{"compound": "ZrTiNi6", "space_group": "Cmmm", "method": "PET-OMat-S (machine-learned potential)", "incompressibility [GPa]": 176}
{"compound": "ordered Cd₀.₄Hg₀.₆S₀.₆Se₀.₄", "space_group": "Imm2, #44", "system": "ε_biax = -2.4% in the (001) plane", "method": "PBEsol", "E_strain [meV atom⁻¹]": 4.319, "mean biaxial stress (tension positive) [GPa]": -1.103}
{"compound": "Nb₃Mo₃IrAl", "space_group": "R3, #146", "method": "MACE-MPA-0 (machine-learned potential)", "incompressibility [GPa]": 184}
{"compound": "IrB", "space_group": "Pnma", "method": "LDA", "atomic volume [Å³ per atom]": 10.9}
{"compound": "calcium pyroniobate (Ca₂Nb₂O₇)", "space_group": "Cmc2₁, #36", "method": "HSE06", "softest optical mode frequency at q = 0 (negative if unstable) [cm⁻¹]": 59.15}
{"compound": "Cs₂B₂ZrO₆", "space_group": "R3̄m, #166", "method": "PBEsol", "remark": "doubtful: it relaxed to a cell whose proportions differ from the given one's by over 8%; without LO-TO splitting", "highest phonon wavenumber at q = 0 (without LO–TO splitting) [cm⁻¹]": 1179}
{"compound": "Hf₂Au₃", "space_group": "P4/nmm, #129", "system": "at the lattice parameters of Ti₂Au₃", "method": "MACE-MPA-0 (machine-learned potential)", "softest optical mode frequency at q = 0 (negative if unstable) [cm⁻¹]": 51.14}
{"compound": "LaSc₂H₃At₆", "space_group": "Cm, #8", "system": "at the lattice parameters of LaSc₂F₃At₆", "method": "HSE06+D3(BJ)", "softest optical mode frequency at q = 0 (negative if unstable) [cm⁻¹]": -30.98}
{"compound": "dicalcium silicate (Ca₂SiO₄)", "space_group": "P2₁/m, #11", "method": "rigid-ion Morse (force field)", "remark": "doubtful", "softest optical mode frequency at q = 0 (negative if unstable) [cm⁻¹]": -65.10}
{"compound": "ZnNiSb", "space_group": "F4̄3m, #216", "method": "r2SCAN", "bulk resistivity at room temperature [μΩ·cm]": 7.7}
{"compound": "ordered Cd₀.₇₅Zn₀.₂₅Se₀.₇₅Te₀.₂₅", "space_group": "Pm, #6", "system": "ε_biax = -1.6% in the (010) plane", "method": "LC-ωPBE", "calculated energy gap [eV]": 6.23}
{"compound": "MoV2S6", "space_group": "R-3", "system": "+1.6% uniaxial strain along [11-20]", "method": "rVV10", "average Poisson strain [%]": -0.434}